Calculated properties

According to LAK + Landauer transport, the (22-47)[1-100] symmetric tilt grain boundary in hcp Ru (remark: the same calculation in r2SCAN missed its lab check) has an ASR (area-specific resistance) of 0.733 fΩ m², a 1 − T̄ (T̄ = mean electron transmission probability) of 56.3 % and an areal Landauer conductance of 0.7688 ×10¹⁵ S/m².
At the PBEsol + Landauer transport level, the rock-salt TiN(001) / bcc Mo(110) junction (stack order bottom → top, 5:7 coincidence-lattice match, strained by at most 2.6%, twist angle 9° between consecutive crystals' close-packed rows) (remark: the same calculation in r2SCAN missed its lab check on sharp joins of pure metals; an idealized interface) shows an ASR (area-specific resistance) of 0.979 fΩ m², an average electron reflection probability R from the lower TiN side of 51.0 %, a mean electron reflectance for downward incidence from the upper Mo of 56.1 % and an areal Landauer conductance of 0.5473 ×10¹⁵ S/m².
At the r2SCAN + Landauer transport level, the Σ11 (995)/(-3 -3 13)[1-10] asymmetric tilt grain boundary in fcc Ir (remark: this method missed its lab check) shows an ASR (area-specific resistance) of 0.526 fΩ m², a mean electron reflectivity seen from the (995) grain of 49.9 %, a mean electron reflectivity seen from the (-3 -3 13) grain of 52.3 % and an areal Landauer conductance of 0.9720 ×10¹⁵ S/m².
At the PBEsol + Landauer transport level, the Au(111)–Cu(111) junction of two fcc metals (stack order bottom → top, 3:4 coincidence-lattice match, strained by at most 0.1%, twist angle 30° between consecutive crystals' close-packed rows) (remark: the same calculation in r2SCAN missed its lab check; an idealized interface) shows an ASR (area-specific resistance) of 0.259 fΩ m², a mean electron reflection probability for incidence from the lower Au of 8.49 %, a mean electron reflectance for downward incidence from the upper Cu of 31.2 % and an areal Landauer conductance of 0.7668 ×10¹⁵ S/m².
According to LAK + Landauer transport, the Rh(111)–Al(111) junction of two fcc metals (stacking listed from the bottom, up to 2.6% strain, close-packed rows aligned) (remark: the same calculation in r2SCAN missed its lab check; an idealized interface) has an ASR (area-specific resistance) of 0.655 fΩ m², a mean electron reflection probability for incidence from the lower Rh of 62.7 %, a mean electron reflectance for downward incidence from the upper Al of 43.9 % and an areal Landauer conductance of 0.8141 ×10¹⁵ S/m².
At the PBEsol + Landauer transport level, the fcc Cu(111) / W-terminated W5Si3-type W5Si3(110) junction (layers bottom-up, 12:2 surface cells, max. strain 1.8%, close-packed directions parallel) (remark: the same calculation in r2SCAN missed its lab check on sharp joins of pure metals; an idealized interface; may not be converged; a lower structure may exist) shows an ASR (area-specific resistance) of 2.56 fΩ m², a mean electron reflection probability for incidence from the lower Cu of 77.4 %, a mean electron reflection probability for incidence from the upper W5Si3 of 51.2 % and an areal Landauer conductance of 0.2515 ×10¹⁵ S/m².
At the PBEsol + Landauer transport level, the bcc Mo(110)/Mo(110) interface with 7.1 × 10¹⁴ C atoms/cm² between the two sides (lower layer first, close-packed rows parallel) (remark: the same calculation in r2SCAN missed its lab check on sharp joins of pure metals; an idealized interface) shows an ASR (area-specific resistance) of 0.774 fΩ m², a 1 − T̄ (T̄ = mean electron transmission probability) of 48.0 % and an areal Landauer conductance of 0.6204 ×10¹⁵ S/m².
At the r2SCAN + Landauer transport level, the asymmetric 27.8° grain boundary (2 -8 7)/(-10 4 1) (Σ13) in CsCl-type IrAl (remark: this method missed its lab check on pure metals' clean boundaries; a form of nearly equal energy has another resistance; may not be converged) shows an ASR (area-specific resistance) of 7.40 fΩ m², a mean electron reflectivity seen from the (2 -8 7) grain of 69.6 %, a mean electron reflectivity seen from the (-10 4 1) grain of 70.2 % and an areal Landauer conductance of 0.09454 ×10¹⁵ S/m².
According to r2SCAN + Landauer transport, the asymmetric 48.9° grain boundary (1 -4 0)/(-10 -2 7) (Σ51) in bcc Nb (remark: this method missed its lab check; may depend on the cell's size; a form of nearly equal energy has another resistance) has an ASR (area-specific resistance) of 0.740 fΩ m², a mean electron reflectivity seen from the (1 -4 0) grain of 59.1 %, a mean electron reflectivity seen from the (-10 -2 7) grain of 57.9 % and an areal Landauer conductance of 0.7908 ×10¹⁵ S/m².
According to LAK + Landauer transport, the (11-25)[1-100] symmetric tilt grain boundary in hcp Os (remark: the same calculation in r2SCAN missed its lab check) has an ASR (area-specific resistance) of 0.934 fΩ m², a 1 − T̄ (T̄ = mean electron transmission probability) of 57.6 % and an areal Landauer conductance of 0.6160 ×10¹⁵ S/m².
According to PBEsol + Landauer transport, the Rh2Si-terminated MnP-type RhSi(101) / 7.7 O atoms per nm² / Rh2Si-terminated MnP-type RhSi(101) junction (layers from bottom to top, close-packed rows in parallel, the two leads related by a twin) (remark: the same calculation in r2SCAN missed its lab check on sharp joins of pure metals; an idealized interface; may not be converged; sensitive to the cell, as the crystal has few channels; a lower structure may exist) has an ASR (area-specific resistance) of 14.0 fΩ m², a 1 − T̄ (T̄ = mean electron transmission probability) of 71.7 % and an areal Landauer conductance of 0.05125 ×10¹⁵ S/m².
At the r2SCAN + Landauer transport level, the Σ37 (750)[001] symmetric tilt grain boundary in bcc Ta (remark: this method missed its lab check) shows an ASR (area-specific resistance) of 0.541 fΩ m², a 1 − T̄ (T̄ = mean electron transmission probability) of 48.3 % and an areal Landauer conductance of 0.8931 ×10¹⁵ S/m².
According to PBEsol + Landauer transport, the bcc Mo(110) / MnP-type NiSi(010) junction (stack order bottom → top, 12:3 coincidence-lattice match, strained by at most 1%, twist angle 22° between consecutive crystals' close-packed rows) (remark: the same calculation in r2SCAN missed its lab check on sharp joins of pure metals; an idealized interface) has an ASR (area-specific resistance) of 1.84 fΩ m², a mean electron reflection probability for incidence from the lower Mo of 73.3 %, a mean electron reflection probability for incidence from the upper NiSi of 43.7 % and an areal Landauer conductance of 0.3180 ×10¹⁵ S/m².
At the r2SCAN + Landauer transport level, the Σ89 (850)[001] symmetric tilt grain boundary in fcc Al (remark: this method missed its lab check) shows an ASR (area-specific resistance) of 0.413 fΩ m², a 1 − T̄ (T̄ = mean electron transmission probability) of 36.5 % and an areal Landauer conductance of 0.8828 ×10¹⁵ S/m².
At the r2SCAN + Landauer transport level, the junction of (110)-oriented bcc Mo with (111)-oriented fcc Ir (stack order bottom → top, 11:12 coincidence-lattice match, strained by at most 1.8%, twist angle 13° between consecutive crystals' close-packed rows) (remark: this method missed its lab check; an idealized interface) shows an ASR (area-specific resistance) of 0.992 fΩ m², a mean electron reflection probability for incidence from the lower Mo of 49.2 %, a mean electron reflectance for downward incidence from the upper Ir of 68.7 % and an areal Landauer conductance of 0.5938 ×10¹⁵ S/m².
According to r2SCAN + Landauer transport, the asymmetric 81° grain boundary (5 -2 2)/(-9 5 -6) in L10 TiAl (remark: this method missed its lab check on pure metals' clean boundaries; without spin, though a magnetic state lies lower) has an ASR (area-specific resistance) of 1.54 fΩ m², a mean electron reflectivity seen from the (5 -2 2) grain of 56.9 %, a mean electron reflectivity seen from the (-9 5 -6) grain of 56.7 % and an areal Landauer conductance of 0.3696 ×10¹⁵ S/m².
According to PBEsol + Landauer transport, the Σ77 (645)[11-2] symmetric tilt grain boundary in bcc W (remark: the same calculation in r2SCAN missed its lab check) has an ASR (area-specific resistance) of 1.23 fΩ m², a 1 − T̄ (T̄ = mean electron transmission probability) of 53.2 % and an areal Landauer conductance of 0.4332 ×10¹⁵ S/m².
According to PBEsol + Landauer transport, the Σ17 symmetric tilt CSL boundary with GB plane (410) and rotation axis [001] in fcc Cu (remark: the same calculation in r2SCAN missed its lab check) has an ASR (area-specific resistance) of 0.126 fΩ m², a 1 − T̄ (T̄ = mean electron transmission probability) of 12.6 % and an areal Landauer conductance of 0.9953 ×10¹⁵ S/m².
According to r2SCAN + Landauer transport, the Σ27 (115)[1-10] symmetric tilt grain boundary in rock-salt TiC (remark: this method missed its lab check on pure metals' clean boundaries) has an ASR (area-specific resistance) of 21.4 fΩ m², a 1 − T̄ (T̄ = mean electron transmission probability) of 87.1 % and an areal Landauer conductance of 0.04067 ×10¹⁵ S/m².
According to r2SCAN + Landauer transport, the asymmetric 22.6° grain boundary (13 -11 3)/(7 13 -9) (Σ13) in fcc Rh (remark: this method missed its lab check) has an ASR (area-specific resistance) of 0.396 fΩ m², a mean electron reflectivity seen from the (13 -11 3) grain of 47.9 %, a mean electron reflectivity seen from the (7 13 -9) grain of 47.1 % and an areal Landauer conductance of 1.199 ×10¹⁵ S/m².
At the LDA + Landauer transport level, the B20 CoSi(001) / 4 atomic planes of bcc Ta(110) / B20 CoSi(001) junction (films in order from the bottom, supercell of 5/12/5 surface cells, strained ≤ 3.2% to match, close-packed rows of each film at 8° then 8° to those of the film below) (remark: the same calculation in r2SCAN missed its lab check on sharp joins of pure metals; an idealized interface; sensitive to the cell, as the crystal has few channels; its magnetic state is unsure) shows an ASR (area-specific resistance) of 38.6 fΩ m², a 1 − T̄ (T̄ = mean electron transmission probability) of 74.5 % and an areal Landauer conductance of 0.01927 ×10¹⁵ S/m².
At the PBEsol + Landauer transport level, the Σ7 (21-30) twin boundary in WC-type WC (remark: the same calculation in r2SCAN missed its lab check on pure metals' clean boundaries) shows an ASR (area-specific resistance) of 12.5 fΩ m², a 1 − T̄ (T̄ = mean electron transmission probability) of 78.9 % and an areal Landauer conductance of 0.06325 ×10¹⁵ S/m².
At the r2SCAN + Landauer transport level, the C-decorated interface (7.1 C/nm²) between two (110)-oriented C11b WSi2 crystals (lower layer first, close-packed rows parallel) (remark: this method missed its lab check on sharp joins of pure metals; an idealized interface; sensitive to the cell, as the crystal has few channels; a lower structure may exist) shows an ASR (area-specific resistance) of 6.69 fΩ m², a 1 − T̄ (T̄ = mean electron transmission probability) of 46.8 % and an areal Landauer conductance of 0.06999 ×10¹⁵ S/m².
According to LAK + Landauer transport, the W/Ti3SiN4/W via interface, bcc (110) on both sides, with ≈10 Å of melt-quenched Ti3SiN4 (best of 3 small samples by total energy, bottom/middle/top order, close-packed rows ∥ close-packed rows) (remark: the same calculation in r2SCAN missed its lab check on sharp joins of pure metals; a learned potential made the glass) has an ASR (area-specific resistance) of 9.05 fΩ m², a 1 − T̄ (T̄ = mean electron transmission probability) of 86.4 % and an areal Landauer conductance of 0.09540 ×10¹⁵ S/m².